{"compound": "MoP (molybdenum phosphide)", "space_group": "P-6m2", "system": "C_{i}, most stable site, C taken from diamond", "method": "RPBE on rescaled r2SCAN geometries", "remark": "not checked against measurements", "heat of solution without zero-point correction [eV]": 3.69}
{"compound": "Ti2AlN (titanium aluminum nitride)", "space_group": "P63/mmc", "system": "Ag_{Ti}", "method": "optB86b-vdW on r2SCAN geometries", "remark": "not checked against measurements", "Ag impurity formation energy, referenced to bulk Ag and bulk Ti [eV]": 3.29}
{"compound": "VN (vanadium nitride)", "space_group": "P-6m2", "system": "Ca_{V}", "method": "DFT-r2SCAN", "remark": "not checked against measurements; a structure wasn't relaxed in its final electronic state", "Ca impurity formation energy, referenced to bulk Ca and bulk V [eV]": 4.76}
{"compound": "ZrN (zirconium nitride)", "space_group": "Fm-3m", "system": "Be_{N}, rich limits set by the pure elements or spontaneous vacancies, ignoring other compounds", "method": "RPBE on r2SCAN geometries", "remark": "not checked against measurements", "heat of solution of bulk beryllium at the Zr-rich limit [eV]": 1.45, "heat of solution of bulk beryllium at the N-rich limit [eV]": 3.42}
{"compound": "V2AlC", "space_group": "P63/mmc", "system": "Ca on Al's site", "method": "RPBE on r2SCAN geometries", "remark": "not checked against measurements", "Ca impurity formation energy, referenced to bulk Ca and bulk Al [eV]": 2.98}
{"compound": "TiN", "space_group": "Fm-3m", "system": "Sb on Ti's site", "method": "DFT-r2SCAN", "remark": "not checked against measurements", "Sb impurity formation energy, referenced to bulk Sb and bulk Ti [eV]": 8.43}
{"compound": "MoSi2 (molybdenum silicide)", "space_group": "I4/mmm", "system": "Hf_{Mo}, rich limits set by the pure elements or spontaneous vacancies, ignoring other compounds", "method": "RPBE on r2SCAN geometries", "remark": "not checked against measurements; may not be converged with the cell's size", "heat of solution of bulk hafnium at the Mo-rich limit [eV]": 1.13, "heat of solution of bulk hafnium at the Si-rich limit [eV]": -0.25}
{"compound": "cobalt interstitial in amorphous Al2SiO5", "system": "charge +1, Fermi level at mid-gap, mean over cells' lowest sites", "method": "DFT-r2SCAN", "remark": "not checked against measurements; a learned potential made the glass", "solution energy relative to bulk Co [eV]": 1.57, "formation energy with μ_Co set to the energy of an isolated Co atom [eV]": -3.06}
{"compound": "Os", "space_group": "P63/mmc", "system": "K_{Os}", "method": "optB86b-vdW on r2SCAN geometries", "remark": "not checked against measurements", "solution energy of K relative to bulk K [eV]": 7.43}
{"compound": "TiC", "space_group": "Fm-3m", "system": "F trapped at a vacancy of C, F next to 6 Ti, including the vacancy's formation, F taken from HF with release of H2, removed C referred to the pure element", "method": "PBEsol on rescaled r2SCAN geometries", "remark": "not checked against measurements", "heat of solution without zero-point correction [eV]": -0.60, "impurity solution energy after r2SCAN zero-point correction [eV]": -0.66}
{"compound": "lithium interstitial in amorphous Mo2C", "system": "relaxed from the largest voids, mean over sites", "method": "RPBE on r2SCAN geometries", "remark": "not checked against measurements; a learned potential made the glass", "solution energy relative to bulk Li [eV]": 0.62}
{"compound": "intermetallic Ni2Al3", "space_group": "P-3m1", "system": "Na_{Ni}", "method": "PBEsol on r2SCAN geometries", "remark": "not checked against measurements", "Na impurity formation energy, referenced to bulk Na and bulk Ni [eV]": 4.12}
{"compound": "extra Ni atom in low-density amorphous SiO2", "system": "charge 0, mean over cells' lowest sites", "method": "PBEsol on r2SCAN geometries", "remark": "not checked against measurements; the glass is a bond-switching model", "solution energy relative to bulk Ni [eV]": 3.15, "formation energy with μ_Ni set to the energy of an isolated Ni atom [eV]": -2.31}
{"compound": "Ti2CN", "space_group": "I41/amd", "system": "vanadium dopant on a Ti site, an ordered alloy", "method": "RPBE on r2SCAN geometries", "remark": "not checked against measurements", "V impurity formation energy, referenced to bulk V and bulk Ti [eV]": 1.21}
{"compound": "Ag", "space_group": "Fm-3m", "system": "vacancy-trapped chlorine, Cl next to 12 Ag, including the vacancy's formation, Cl taken from HCl with release of H2", "method": "r2SCAN+rVV10 on rescaled r2SCAN geometries", "remark": "not checked against measurements", "heat of solution without zero-point correction [eV]": 0.82, "impurity solution energy after r2SCAN zero-point correction [eV]": 0.79}
{"compound": "tungsten interstitial in amorphous TiO2", "system": "charge +4, Fermi level at mid-gap, mean over cells' lowest sites", "method": "HSE06 on r2SCAN geometries", "remark": "not checked against measurements; a learned potential made the glass; charge or spin leaves the guest in some cells", "formation energy with μ_W set to the energy of an isolated W atom [eV]": -11.82}
{"compound": "W dissolved interstitially in a-Si:H with 10% H", "system": "charge +2, Fermi level at mid-gap, mean over cells' lowest sites", "method": "r2SCAN+rVV10 on r2SCAN geometries", "remark": "not checked against measurements; a learned potential made the glass; charge or spin leaves the guest in some cells; an electronic state is unsure", "solution energy relative to bulk W [eV]": 1.09, "formation energy with μ_W set to the energy of an isolated W atom [eV]": -7.26}
{"compound": "silicon-rich a-SiN:H ([H] = 13 at.%, cell composition Si52N56H16)", "system": "one NH3 molecule, at one cell's lowest site, centred 1.93 Å from the nearest atom of the undisturbed glass, closest contact N to H 1.88 Å", "method": "r2SCAN on r2SCAN+rVV10 geometries", "remark": "not checked against measurements; the glass is a bond-switching model; for the intact gas, which may also react with the glass", "energy of solution from the gas phase (negative if energetically favourable) [eV]": -0.36}
{"compound": "IrO2 (iridium oxide)", "space_group": "P42/mnm", "system": "Sb_{O}", "method": "RPBE on r2SCAN geometries", "remark": "not checked against measurements", "dissolution energy of Sb with bulk Sb and O2 as reference states [eV]": 6.58}
{"compound": "TiB2 (titanium boride)", "space_group": "P6/mmm", "system": "Ga_{B}", "method": "RPBE on r2SCAN geometries", "remark": "not checked against measurements; may not be converged with the cell's size", "Ga impurity formation energy, referenced to bulk Ga and bulk B [eV]": 4.20}
{"compound": "intermetallic OsAl", "space_group": "Pm-3m", "system": "Y_{Al}, rich limits set by the pure elements or spontaneous vacancies, ignoring other compounds", "method": "DFT-r2SCAN", "remark": "not checked against measurements", "heat of solution of bulk yttrium at the Os-rich limit [eV]": 1.33, "heat of solution of bulk yttrium at the Al-rich limit [eV]": 2.22}
{"compound": "TaN (tantalum nitride)", "space_group": "P-62m", "system": "Ge_{Ta}, the lowest of the inequivalent sites, rich limits set by the pure elements or spontaneous vacancies, ignoring other compounds", "method": "optB86b-vdW on r2SCAN geometries", "remark": "not checked against measurements; may not be converged with the cell's size", "heat of solution of bulk germanium at the Ta-rich limit [eV]": 3.42, "heat of solution of bulk germanium at the N-rich limit [eV]": 0.74}
{"compound": "RhSi (rhodium silicide)", "space_group": "Pnma", "system": "Pt_{Si}", "method": "optB86b-vdW on r2SCAN geometries", "remark": "not checked against measurements", "Pt impurity formation energy, referenced to bulk Pt and bulk Si [eV]": 2.90}
{"compound": "Ta2O5 (amorphous)", "system": "one Kr atom, at one cell's lowest site, centred 2.49 Å from the nearest atom of the undisturbed glass, closest contact Kr to O 2.79 Å", "method": "r2SCAN on r2SCAN+rVV10 geometries", "remark": "not checked against measurements; a learned potential made the glass", "energy of solution from the gas phase (negative if energetically favourable) [eV]": 0.90}
{"compound": "an extra W atom in amorphous Ta2N", "system": "relaxed from the largest voids, mean over sites", "method": "DFT-r2SCAN", "remark": "not checked against measurements; a learned potential made the glass; the glass settled further at some sites; an estimate, as the glass settled further at some sites", "solution energy relative to bulk W [eV]": 0.74}
{"compound": "intermetallic AuAl2", "space_group": "Fm-3m", "system": "Be_{Al}", "method": "RPBE on r2SCAN geometries", "remark": "not checked against measurements", "Be impurity formation energy, referenced to bulk Be and bulk Al [eV]": 0.85}
{"compound": "Ta2AlC (tantalum aluminum carbide)", "space_group": "P63/mmc", "system": "K_{Ta}", "method": "optB86b-vdW on r2SCAN geometries", "remark": "not checked against measurements", "K impurity formation energy, referenced to bulk K and bulk Ta [eV]": 5.53}
{"compound": "NbC (niobium carbide)", "space_group": "Fm-3m", "system": "Mn_{Nb}", "method": "RPBE on r2SCAN geometries", "remark": "not checked against measurements; the ideal crystal is unstable in this method", "Mn impurity formation energy, referenced to bulk Mn and bulk Nb [eV]": 2.27}
{"compound": "NbSi2", "space_group": "P6222", "system": "Mn on Si's site, rich limits set by the pure elements or spontaneous vacancies, ignoring other compounds", "method": "optB86b-vdW on r2SCAN geometries", "remark": "not checked against measurements", "heat of solution of bulk manganese at the Nb-rich limit [eV]": 0.66, "heat of solution of bulk manganese at the Si-rich limit [eV]": 1.46}
{"compound": "Nb2N", "space_group": "P-31m", "system": "Mn on N's site, the lowest of the inequivalent sites", "method": "DFT-r2SCAN", "remark": "not checked against measurements", "dissolution energy of Mn with bulk Mn and N2 as reference states [eV]": 6.71}
{"compound": "RuTi", "space_group": "Pm-3m", "system": "Na on Ti's site", "method": "optB86b-vdW on r2SCAN geometries", "remark": "not checked against measurements; may not be converged with the cell's size", "Na impurity formation energy, referenced to bulk Na and bulk Ti [eV]": 3.25}
{"compound": "TiSi", "space_group": "Pnma", "system": "I trapped at a vacancy of Si, I next to 7 Ti and 3 Si, including the vacancy's formation, I taken from HI with release of H2, removed Si referred to the pure element", "method": "PBEsol on rescaled r2SCAN geometries", "remark": "not checked against measurements", "heat of solution without zero-point correction [eV]": 3.97, "impurity solution energy after r2SCAN zero-point correction [eV]": 3.99}